First-principles data

## polar orthorhombic (Pca21) HfO2 with Si on 3.12% of the cation sites and Sn on 3.12% of the cation sites, fully relaxed, one Hf30SiSnO64 SQS, uniform switching through the tetragonal P4_2/nmc structure
r2SCAN+rVV10 results
remark: the tetragonal structure is distorted
mean distance moved by the anions relative to the cations: 0.523 Å
effective anion charge averaged over the switching path: -1.93 e

## otherwise clean GaSb(110) surface, reaction CH3* + H* → CH4(g) (recombinative desorption) at two bonded surface atoms (Ga-CH3 and Sb-H), lateral cell area of 1.58 nm²
RPBE//r2SCAN+rVV10 results
remark: r2SCAN+rVV10 missed its lab check on barriers
activation energy: 1.29 eV
backward barrier from the adsorbed products: 2.01 eV

## ferroelectric orthorhombic hafnium oxide, complex formed by an interstitial H atom and a substitutional C impurity at the O site, charge 0, spin 1/2, on the O site with 3 Hf at a mean 2.10 Å, about C1 symmetry, nucleus: C with 1 H at 1.10 Å and 3 Hf at 2.14 to 2.29 Å, part of the defect and with the most spin
DD-PBE0 on HSE06 geometries results
remark: this charge is never the stable one; the electron may be partly the host's own
isotropic ¹³C hyperfine coupling constant: 37.7 MHz
b(¹³C) (where A∥ = a + 2b): 62.4 MHz
Voronoi spin population of the atom: 0.651 electrons

## WO2Cl2(g) + CH3C(O)OH(g) → WO2(CH3C(O)O)Cl(g) + HCl(g)
PW6B95-D3(BJ)//ωB97X-D3(BJ) results
remark: the same calculation in ωB97M-V missed its lab check on transition metals' reaction enthalpies
heat of reaction ΔH at 298 K: 1.5 kJ mol⁻¹

## amorphous In-Ga oxide (In:Ga = 1:2), O atom (neighbours Ga at 1.81 Å (which has 4 O), In at 2.08 Å (5 O), In at 2.26 Å (5 O); 2.54 Å from the defect) at an O vacancy (charge 0; the missing O was bonded to 2 In and 1 Ga; nearest metals Ga at 1.5 Å, In at 1.8 Å, In at 2.3 Å, Ga at 3.4 Å and Ga at 3.4 Å)
LAK ΔSCF on r2SCAN geometries results
remark: not checked against measurements; a learned potential made the glass
O 1s core-level shift (CLS) from the mean O binding energy in the pristine film: -0.48 eV

## clean Si(111) 2×2 surface with Si adatoms, reaction Ga(C2H5)3(g) → Ga(C2H5)2* + C2H5* (dissociative adsorption; Ga(C2H5)2 goes to the Si rest atom and C2H5 to the Si adatom) at an adatom and the nearest rest atom (bare Si and bare Si), lateral cell area of 1.54 nm²
r2SCAN+rVV10 results
transition-state interatomic distance of the Ga–Si bond made in the reaction: 2.53 Å
transition-state interatomic distance of the C–Si bond made in the reaction: 2.54 Å
transition-state interatomic distance of the Ga–C bond broken in the reaction: 2.18 Å
lower limit of the transition-state imaginary frequency: 279 1/cm

## amorphous In-Zn-O with In:Zn = 1:2, O atom (neighbours Zn at 1.94 Å (which has 4 O), In at 2.06 Å (5 O), In at 2.10 Å (6 O)), pristine structure from quench run 2, 1 eV line broadening, absolute energy scale set by the measured peak of ZnO
LAK with a full core hole on r2SCAN geometries results
remark: not checked against measurements; a learned potential made the glass
O K-edge absorption cross section at the 1st of 2 peaks: 0.83 Mb
O K-edge absorption cross section at the 2nd of 2 peaks: 0.83 Mb

## 2H-aluminum nitride, substitutional Pd impurity at the Al site, spin-polarized, total moment 1 μB at charge state +2 and 2 μB at charge state +1
r²SCAN results
remark: one charge would lose its carrier to a band; such energies were too low in their lab check
vertical PL energy, conduction band electron captured by the defect at q = +2: 4.50 eV
E_opt (vertical), hole photoionization to the valence band from charge +2: 0.40 eV

## α-quartz silica [P3221], complex formed by a vacancy on the O sublattice and a substitutional C impurity at the Si site, spin-polarized, total moment 1 μB at charge state +1 and 0 μB at charge state 0, not the lowest-energy structure but a metastable one at charge state +1
DD-r2SCAN results
remark: one charge is never the lowest (negative U)
ΔQ in the one-dimensional configuration coordinate diagram (+1/0): 11.65 amu^½ Å
largest atomic displacement between the +1 and 0 charge states: 0.98 Å

## grain boundary diffusion of Co along the Σ5 (210)[001] symmetric tilt grain boundary in fcc Rh
r²SCAN results
remark: this method missed its lab check
ΔE_seg (reference: most stable solute site in bulk Rh, negative = segregation favored): -0.25 eV

## F-modified m-ZrO2(001) with 7.5 nm⁻² bridge-bonded F, after 2:1 F-for-O substitution of 5.6 O nm⁻², removal of one surface atom as ZrF4(g), A = 1.07 nm² per surface cell
rev-vdW-DF2//r2SCAN+rVV10 results
remark: not checked against measurements; an upper bound
removal energy of the most easily removed site found, with surface species providing any ligands: 2.70 eV

## Si vacancy near the interface of HfO2/SiO2 on Si0.75Ge0.25(001) strained in-plane to Si, 3.1 Å into Si0.75Ge0.25 from interface 1 (top (001) face of Si0.75Ge0.25, in contact with SiO2)
HSE results
remark: one site in one model; a metastable level; the defect moves or rebonds away from this site; a nearby site is lower; a lower state of another sort isn't counted; this method missed its lab check
-1/-2 trap level above the Si0.75Ge0.25 valence band edge: 0.34 eV

## diffusion of zirconium in bulk ruthenium
r²SCAN results
remark: this method missed its lab check
excess energy of Zr on a substitutional site over the most favorable Zr configuration there: 0.00 eV
substitutional zirconium–ruthenium vacancy pair energy relative to the most stable zirconium state there: 2.40 eV

## bixbyite indium oxide, complex formed by a vacancy on the In sublattice and a substitutional Ga impurity at the In site, global-minimum configuration found for each charge state
HSE results
remark: not checked against measurements
minimum principal component of the elastic dipole tensor, charge state -3, Fermi level at the valence band maximum (positive for expansion): -0.7 eV
intermediate principal value of the force dipole tensor (elastic dipole, positive for dilation of the crystal) in the -3 charge state, E_F at the valence band top: 0.4 eV
largest principal value of the elastic dipole tensor in charge state -3 with the Fermi level at the VBM (positive for lattice expansion): 5.6 eV

## amorphous In-Zn-O with In:Zn = 2:1, O atom (bonded to 3 In; 3.89 Å from the defect) at an O vacancy holding one H (charge +1; as H on metal; the missing O was bonded to 3 In; nearest metals In at 2.0 Å, In at 2.3 Å, In at 3.4 Å, In at 3.6 Å and In at 3.8 Å)
r²SCAN results
remark: not checked against measurements; a learned potential made the glass; without the cell's charged background, about 0.2 eV higher per unit of positive charge; with the core hole its sign may differ
initial-state O 1s binding energy relative to the average for oxygen in the defect-free film: -0.23 eV
ΔE_B(O 1s, initial state) with respect to the same site in the defect-free cell: -0.06 eV

## C at the Mo/SiO2 coincidence phase boundary, (110) plane of Mo against the O-terminated (0001) plane of α-quartz SiO2, one impurity atom per 1.19 nm², near-coincidence match of 17:6 surface cells, in-plane rotation 4.7°, misfit accommodated by straining SiO2 -0.9% and -4.3%
GGA-PBEsol results
remark: the same calculation in r2SCAN missed its lab check; an idealized interface, with no sites tried inside the SiO2; the partner has distorted; the conductor would break within itself first; the fracture surfaces are metastable; the bare oxygen-rich face may have a lower form
change in Griffith work of interfacial separation per solute atom (Rice-Wang, negative if embrittling), solute on the molybdenum fracture surface: -0.37 eV